Computed values

| Formula | Space group | Case | Method | Remark | Enthalpy of formation [eV/atom] |
|---|---|---|---|---|---|
| Zr<sub>4</sub>GeC<sub>2</sub>Se | P-6m2 | - | r²SCAN+rVV10 | - | -1.2 |
| LaPdGa<sub>2</sub> | Cmcm | - | PET-MAD-S 1.6 (machine-learned potential) | - | -0.8 |
| Ba<sub>2</sub>UCrO<sub>6</sub> | Fm-3m | - | PBEsol | - | -3.0 |
| NbGe<sub>7</sub>C<sub>8</sub> | P3m1 | - | PET-OMat-S (machine-learned potential) | - | 0.4 |
| Mg<sub>3</sub>WPt<sub>12</sub> | P4/mmm | - | HSE06 | doubtful: it includes the strain energy of another functional's geometry | -0.6 |
| Fe<sub>6</sub>NO | R-3 | - | r2SCAN | - | -0.2 |
| SbGa3Se4Te2 | Cm | - | r2SCAN | - | -0.4 |
| LiSr<sub>2</sub>RuO<sub>6</sub> | I4/m | - | HSE06 | - | -1.8 |
| Nb<sub>2</sub>ZnAl<sub>3</sub> | R-3m | - | HSE06 | - | -0.4 |
| ZrNi2Sb | P63/mmc | - | RPA@r²SCAN | - | -0.6 |
| NaBiCl<sub>6</sub> | R-3m | - | PBEsol | - | -0.8 |
| MnPtCoSn | F-43m | - | PBEsol | - | -0.2 |
| NaLiVF<sub>6</sub> | P312 | - | r2SCAN | - | -3.1 |
| KAg<sub>2</sub>SbCl<sub>6</sub> | R3 | - | LDA | doubtful: it includes the strain energy of another functional's geometry | -1.0 |
| NbAs | I4<sub>1</sub>md | - | r2SCAN | - | -0.8 |
| Pt7Ni | Fm-3m | spins ferromagnetic | PBEsol | - | 0.0 |
| ordered Mo<sub>0.75</sub>W<sub>0.25</sub>S<sub>3</sub> | Cm | - | LDA | doubtful: it includes the strain energy of another functional's geometry | -0.3 |
| NiPtSe<sub>2</sub> | Pnnm | - | MACE-MPA-0 (machine-learned potential) | doubtful: it relaxed to a cell whose proportions differ from the given one's by over 8% | -0.2 |
| Ca2CeIr | Cmcm | - | HSE06 | doubtful: the reference from which the result counts may be unsound | -0.6 |
| Sr<sub>4</sub>MgZn<sub>3</sub>Ge<sub>4</sub> | Imm2 | - | PBEsol | - | -0.5 |
| ZnSnBi<sub>2</sub> | I-42d | - | r2SCAN | - | 0.0 |
| W4NiGaS8 | F-43m | - | HSE06 | doubtful: it includes the strain energy of another functional's geometry | -0.6 |
| Zr2ZnAl | Pmmm | - | MACE-MPA-0 (machine-learned potential) | - | -0.3 |
| K2TlNbO4 | I-42m | - | PBEsol | - | -2.0 |
| Sr<sub>4</sub>PBiO | I4mm | - | vdW-DF-cx | - | -1.7 |
| Mo<sub>2</sub>VSe<sub>2</sub>Te<sub>4</sub> | P3m1 | - | LDA | doubtful: it includes the strain energy of another functional's geometry | -0.4 |
| Li<sub>2</sub>MgCl<sub>4</sub> | Cmmm | - | rSCAN | doubtful: it includes the strain energy of another functional's geometry | -2.1 |
| Rh<sub>3</sub>Pt<sub>2</sub> | R-3m | - | r2SCAN | - | 0.0 |
| WNi<sub>3</sub> | P6<sub>3</sub>/mmc | - | LDA | - | -0.1 |
| NbS<sub>2</sub>H | R3m | - | rVV10 | - | -0.9 |
| Nb<sub>5</sub>WCo<sub>4</sub> | P4/mmm | - | HSE06 | - | 0.3 |
| BaCo2Ga5 | Immm | - | SevenNet-l3i5 (machine-learned potential) | - | -0.4 |